monoclinic TaS3 [P21/m] by r2SCAN+rVV10 -> incompressibility 48 GPa
ordered AuSe0.5S0.5 [Cm] by r2SCAN+rVV10 -> incompressibility 33 GPa
Mg5Tl2 [Ibam] by r2SCAN -> incompressibility 43 GPa
DyNi2Ge2 [I4/mmm] by r2SCAN -> incompressibility 132 GPa
Ho8CoGa3 [P63mc] by r2SCAN -> incompressibility 62 GPa
Sn3Te2S2 [C2/m] by r2SCAN+rVV10 -> incompressibility 36 GPa
CaAlSiN3 [P21] by r2SCAN -> incompressibility 182 GPa
C18H12Br2 [P21/c] by r2SCAN+rVV10 -> incompressibility 13 GPa
Nb2NiS6 [C2/m] by r2SCAN+rVV10 -> incompressibility 47 GPa
ZrNb2C2 [Immm] by r2SCAN -> incompressibility 204 GPa
Y3RhPt2Ga2Sn [Amm2] by r2SCAN -> incompressibility 117 GPa
Sr2BiIn3O8 [R3m] by r2SCAN -> incompressibility 98 GPa